Computed values

Calculations on CeLaGeCl₂ (space group P3m1) with r²SCAN+rVV10 yield an electron mass (in the ab plane) of 0.39 m_e and an electron mass (along c) of 0.69 m_e. Calculations on SnMgK₂Po₄ (space group I-42m) with r²SCAN+rVV10 yield an electron mass (in the ab plane) of 0.31 m_e and an electron mass (along c) of 0.36 m_e. Calculations on TiSe₂O₆ (space group P2₁/c) with r²SCAN yield an electron mass (at 3° from a) of 1.5 m_e, an electron mass (along b) of 1.6 m_e and an electron mass (at 3° from the normal to the ab plane) of 4.4 m_e. With r²SCAN, we obtain for lead titanate (space group Cc) an electron mass (along b) of 0.62 m_e, an electron mass (at 6° from the normal to the ab plane) of 0.81 m_e and an electron mass (at 6° from a) of 3.3 m_e. Calculations on KNH₄O (space group C2/m) with r²SCAN+rVV10 yield an electron mass (at 13° from the normal to the ab plane) of 0.49 m_e, an electron mass (at 13° from a) of 0.50 m_e and an electron mass (along b) of 0.53 m_e. With r²SCAN+rVV10, we obtain for the lead protactinium bromide PbPaBr₆ (space group R-3) an electron mass (in the ab plane) of 3.5 m_e and an electron mass (along c) of 2.8 m_e. Calculations on BiSbOS₂ (space group P4/nmm) with r²SCAN+rVV10 yield an electron mass (in the ab plane) of 0.12 m_e and an electron mass (along c) of 9.7 m_e. Calculations on the lithium thallium niobium fluoride LiTlNbF₆ (space group P-31c) with r²SCAN yield an electron mass (in the ab plane) of 29 m_e and an electron mass (along c) of 28 m_e. With r²SCAN+rVV10, we obtain for C12H18Cl2N2PdS (space group P-1) an electron mass (at 19° from a) of 6.8 m_e and an electron mass (at 19° from [110]) of 9.1 m_e. Calculations on C₂H₇NS (space group Cc) with r²SCAN+rVV10 yield an electron mass (at 10° from c) of 1.2 m_e, an electron mass (along b) of 1.7 m_e and an electron mass (at 10° from the normal to the bc plane) of 1.8 m_e. With r²SCAN+rVV10, we obtain for MgSb₂Se₄ (space group C2/m) an electron mass (along b) of 0.16 m_e, an electron mass (at 19° from c) of 0.28 m_e and an electron mass (at 19° from the normal to the bc plane) of 0.77 m_e. Calculations on Co₂PoO₃Cl₂ (space group P2₁/m) with r²SCAN+U+rVV10 yield an electron mass (at 21° from [101]) of 5.5 m_e, an electron mass (along b) of 5.5 m_e and an electron mass (at 4° from [10−1]) of 15 m_e. With r²SCAN, we obtain for germanium dioxide (space group Pbcn) an electron mass (along c) of 0.25 m_e, an electron mass (along b) of 0.26 m_e and an electron mass (along a) of 0.30 m_e. With r²SCAN, we obtain for Ga11O15N (space group P1) an electron mass (at 26° from b) of 0.27 m_e and an electron mass (across that direction) of 0.26 m_e. With r²SCAN+U, we obtain for the chromium vanadium oxide CrV₂O₆ (space group C2) an electron mass (at 15° from a) of 2.2 m_e, an electron mass (at 15° from the normal to the ab plane) of 4.4 m_e and an electron mass (along b) of 5.1 m_e. Calculations on C5H5BBrF4N (space group C2/c) with r²SCAN+rVV10 yield an electron mass (at 6° from a) of 1.4 m_e and an electron mass (at 6° from the normal to the ab plane) of 12 m_e.